Task: estimate the DFT-PBEsol result for tetragonal SrCa$_3$Mg$_4$ in #123.
Answer: electronic DOS in a window of about ±0.4 eV centered on the Fermi energy 0.859 states/eV per atom, arithmetic mean of the Voigt and Reuss shear moduli 14.55 GPa, aggregate Young's modulus Y (VRH) 36.53 GPa, elastic modulus C$_{11}$ 52.52 GPa, elastic modulus C$_{12}$ 2.29 GPa and elastic modulus C$_{13}$ 20.02 GPa

Q: What does rVV10 give for YC2 in C2/m?
A: The electronic DOS in a window of about ±0.4 eV centered on the Fermi energy is 0.135 states/eV per atom.

Q: What does HISS give for tetragonal GaSiTe$_4$ in #82?
A: The electronic DOS in a window of about ±0.4 eV centered on the Fermi energy is 0.554 states/eV per atom.

Q: What does WC give for trigonal Sc$_2$AuGa$_3$ in #156?
A: The electronic DOS in a window of about ±0.4 eV centered on the Fermi energy is 0.323 states/eV per atom.

Task: estimate the r2SCAN+D3(BJ) result for a neutral Zr vacancy in ZrPt2Se4Te2 in P3m1 (36-atom cell).
Answer: electronic DOS in a window of about ±0.4 eV centered on the Fermi energy 0.203 states/eV per atom

Task: estimate the DFT-PBEsol result for hexagonal V$_4$AuC$_3$ in #194.
Answer: electronic DOS in a window of about ±0.4 eV centered on the Fermi energy 0.554 states/eV per atom

Q: What does AM05 give for a neutral vacancy on the Si sublattice (site 2 of 3) in tetragonal Ca$_2$TiPt$_3$Si$_4$ in #115 (40-atom host supercell)?
A: The electronic DOS in a window of about ±0.4 eV centered on the Fermi energy is 0.520 states/eV per atom.

Task: estimate the vdW-DF2 result for T′-lanthanum cuprate in #139.
Answer: electronic DOS in a window of about ±0.4 eV centered on the Fermi energy 0.272 states/eV per atom

Q: What does MS0 give for Cs-site K in tetragonal Cs$_2$NbClI$_5$ in #107 (doped with 25% potassium)?
A: The electronic DOS in a window of about ±0.4 eV centered on the Fermi energy is 0.649 states/eV per atom.

Task: estimate the r2SCAN+rVV10 result for a neutral vacancy on the Al sublattice (8-fold site) in tetragonal Rh$_2$NiAl$_3$ in #123 (24-atom host supercell).
Answer: electronic DOS in a window of about ±0.4 eV centered on the Fermi energy 0.317 states/eV per atom

Task: estimate the HSE12s result for Au-site Hg (site 2 of 2) in orthorhombic Au$_3$Cu in #59 (1 of 24 replaced).
Answer: electronic DOS in a window of about ±0.4 eV centered on the Fermi energy 0.236 states/eV per atom

Task: estimate the DFT-HSE06 result for trigonal Sr$_3$NiAl$_3$Ge$_2$ in #157.
Answer: electronic DOS in a window of about ±0.4 eV centered on the Fermi energy 0.355 states/eV per atom

Task: estimate the DFT-PBEsol result for a neutral vacancy on the La sublattice (site 2 of 2) in rhombohedral LaGe$_3$ in #166 (48-atom host supercell).
Answer: electronic DOS in a window of about ±0.4 eV centered on the Fermi energy 0.461 states/eV per atom

Task: estimate the HSE12s result for a neutral interstitial C atom in tetragonal Pd$_9$AgSn$_2$ in #123 (24-atom host supercell).
Answer: electronic DOS in a window of about ±0.4 eV centered on the Fermi energy 0.285 states/eV per atom

Task: estimate the DFT-HSE06 result for a neutral interstitial C atom in orthorhombic YTa$_2$N$_4$ in #63 (42-atom host supercell).
Answer: electronic DOS in a window of about ±0.4 eV centered on the Fermi energy 0.009 states/eV per atom

Q: What does DFT-PBEsol give for Au-site Ni (next to 9 Au and 1 In) in tetragonal Au$_5$In in #123 (1 of 20 replaced)?
A: The electronic DOS in a window of about ±0.4 eV centered on the Fermi energy is 0.394 states/eV per atom.